Compound & Symmetry & System & Theory & Remark & Result \\
\hline
rutile tin dioxide & #136 & Ga$_\text{Sn}$-Sb$_\text{Sn}$ pair, in its lowest form at each charge & DD-r2SCAN & the pair may not be bound; the supercell may bias an open shell's anisotropy; not checked against measurements & lowest principal value of the elastic dipole (positive if it expands the crystal) (charge +2, Fermi level at the valence band top) -14.0 eV; middle principal value of the elastic dipole (positive if it expands the crystal) (charge +2, Fermi level at the valence band top) -7.9 eV; highest principal value of the elastic dipole (positive if it expands the crystal) (charge +2, Fermi level at the valence band top) 2.6 eV \\
ordered Hf$_{0.5}$Zr$_{0.5}$O$_2$ & #7 & Si$_\text{Hf}$-W$_\text{Hf}$ pair, an ordered alloy, in its lowest form at each charge & HSE06 & the supercell may bias an open shell's anisotropy; not checked against measurements & lowest principal value of the elastic dipole (positive if it expands the crystal) (charge 0) -10.6 eV; middle principal value of the elastic dipole (positive if it expands the crystal) (charge 0) 0.0 eV; highest principal value of the elastic dipole (positive if it expands the crystal) (charge 0) 8.1 eV \\
B1 magnesium oxide & - & Cd$_\text{Mg}$-V$_\text{Mg}$ pair, in the lowest form on its migration path & PBEsol & not checked against measurements & lowest principal value of the elastic dipole (positive if it expands the crystal) (charge -2, Fermi level at the valence band top) 10.8 eV; middle principal value of the elastic dipole (positive if it expands the crystal) (charge -2, Fermi level at the valence band top) 12.3 eV; highest principal value of the elastic dipole (positive if it expands the crystal) (charge -2, Fermi level at the valence band top) 13.6 eV \\
monoclinic ZrO2 & P21/c & Ca on Zr's site next to Nb on Zr's site, in its lowest form at each charge & DD-r2SCAN & the pair may not be bound; the supercell may bias an open shell's anisotropy; not checked against measurements & lowest principal value of the elastic dipole (positive if it expands the crystal) (charge -3, Fermi level at the valence band top) 7.6 eV; middle principal value of the elastic dipole (positive if it expands the crystal) (charge -3, Fermi level at the valence band top) 11.0 eV; highest principal value of the elastic dipole (positive if it expands the crystal) (charge -3, Fermi level at the valence band top) 23.2 eV \\
wurtzite aluminum nitride & - & Hf$_\text{Al}$-Li$_\text{Al}$ pair, in its lowest form at each charge & DD-r2SCAN & not checked against measurements & lowest principal value of the elastic dipole (positive if it expands the crystal) (charge 0) 7.1 eV; middle principal value of the elastic dipole (positive if it expands the crystal) (charge 0) 17.7 eV; highest principal value of the elastic dipole (positive if it expands the crystal) (charge 0) 19.5 eV \\
wurtzite gallium nitride & #186 & Cd$_\text{Ga}$-F$_\text{i}$ pair, in its lowest form at each charge & r2SCAN & not checked against measurements & lowest principal value of the elastic dipole (positive if it expands the crystal) (charge -1, Fermi level at the valence band top) 17.6 eV; middle principal value of the elastic dipole (positive if it expands the crystal) (charge -1, Fermi level at the valence band top) 19.1 eV; highest principal value of the elastic dipole (positive if it expands the crystal) (charge -1, Fermi level at the valence band top) 22.5 eV \\
Si2N2O & Cmc21 & Al on Si's site next to N on O's site, in its lowest form at each charge & r2SCAN & the supercell may bias an open shell's anisotropy; not checked against measurements & lowest principal value of the elastic dipole (positive if it expands the crystal) (charge 0) 7.3 eV; middle principal value of the elastic dipole (positive if it expands the crystal) (charge 0) 8.7 eV; highest principal value of the elastic dipole (positive if it expands the crystal) (charge 0) 9.9 eV \\
bixbyite yttrium oxide & - & Al$_\text{Y}$-O$_\text{i}$ pair, in its lowest form at each charge & DD-r2SCAN & not checked against measurements & lowest principal value of the elastic dipole (positive if it expands the crystal) (charge -2, Fermi level at the valence band top) 0.0 eV; middle principal value of the elastic dipole (positive if it expands the crystal) (charge -2, Fermi level at the valence band top) 2.2 eV; highest principal value of the elastic dipole (positive if it expands the crystal) (charge -2, Fermi level at the valence band top) 15.9 eV \\
bromellite (beryllium oxide) & - & point defect F$_\text{i}$, in the lowest form on its migration path & r2SCAN & a rival form or path lies close; not checked against measurements & lowest principal value of the elastic dipole (positive if it expands the crystal) (charge +1, Fermi level at the valence band top) 10.7 eV; middle principal value of the elastic dipole (positive if it expands the crystal) (charge +1, Fermi level at the valence band top) 14.5 eV; highest principal value of the elastic dipole (positive if it expands the crystal) (charge +1, Fermi level at the valence band top) 28.1 eV \\
alpha-Al2O3 & R-3c & C on Al's site next to Zn on Al's site, in its lowest form at each charge & DD-r2SCAN & not checked against measurements & lowest principal value of the elastic dipole (positive if it expands the crystal) (charge 0) 5.8 eV; middle principal value of the elastic dipole (positive if it expands the crystal) (charge 0) 8.5 eV; highest principal value of the elastic dipole (positive if it expands the crystal) (charge 0) 16.2 eV \\
zincblende gallium arsenide & #216 & point defect Mn$_\text{i}$, in the lowest form on its migration path & r2SCAN & a rival form or path lies close; this method missed its lab check & lowest principal value of the elastic dipole (positive if it expands the crystal) (charge +1, Fermi level at the valence band top) 4.9 eV; middle principal value of the elastic dipole (positive if it expands the crystal) (charge +1, Fermi level at the valence band top) 7.4 eV; highest principal value of the elastic dipole (positive if it expands the crystal) (charge +1, Fermi level at the valence band top) 10.3 eV \\
α-quartz germanium dioxide & #152 & Al$_\text{Ge}$-V$_\text{O}$ pair, in its lowest form at each charge & DD-r2SCAN & not checked against measurements & lowest principal value of the elastic dipole (positive if it expands the crystal) (charge +1, Fermi level at the valence band top) -11.6 eV; middle principal value of the elastic dipole (positive if it expands the crystal) (charge +1, Fermi level at the valence band top) -0.1 eV; highest principal value of the elastic dipole (positive if it expands the crystal) (charge +1, Fermi level at the valence band top) 5.0 eV \\
rhombohedral LaAlO3 & R-3c & Fe on Al's site, in its lowest form at each charge & DD-r2SCAN & rough, as the host's stress is far from linear; the supercell may bias an open shell's anisotropy; not checked against measurements & lowest principal value of the elastic dipole (positive if it expands the crystal) (charge -1, Fermi level at the valence band top) 10.6 eV; middle principal value of the elastic dipole (positive if it expands the crystal) (charge -1, Fermi level at the valence band top) 14.9 eV; highest principal value of the elastic dipole (positive if it expands the crystal) (charge -1, Fermi level at the valence band top) 17.3 eV \\
4H-silicon carbide & #186 & point defect Re$_\text{Si}$, in its lowest form at each charge & r2SCAN & not checked against measurements & lowest principal value of the elastic dipole (positive if it expands the crystal) (charge 0) 8.2 eV; middle principal value of the elastic dipole (positive if it expands the crystal) (charge 0) 9.1 eV; highest principal value of the elastic dipole (positive if it expands the crystal) (charge 0) 11.2 eV \\
monoclinic hafnium oxide & #14 & point defect Rh$_\text{i}$, in its lowest form at each charge & DD-r2SCAN & not checked against measurements & lowest principal value of the elastic dipole (positive if it expands the crystal) (charge +1, Fermi level at the valence band top) 5.4 eV; middle principal value of the elastic dipole (positive if it expands the crystal) (charge +1, Fermi level at the valence band top) 12.5 eV; highest principal value of the elastic dipole (positive if it expands the crystal) (charge +1, Fermi level at the valence band top) 18.5 eV \\
beta-silicon nitride & - & C$_\text{N}$-Ge$_\text{Si}$ pair, in its lowest form at each charge & r2SCAN & the supercell may bias an open shell's anisotropy; not checked against measurements & lowest principal value of the elastic dipole (positive if it expands the crystal) (charge 0) 7.4 eV; middle principal value of the elastic dipole (positive if it expands the crystal) (charge 0) 14.2 eV; highest principal value of the elastic dipole (positive if it expands the crystal) (charge 0) 15.6 eV \\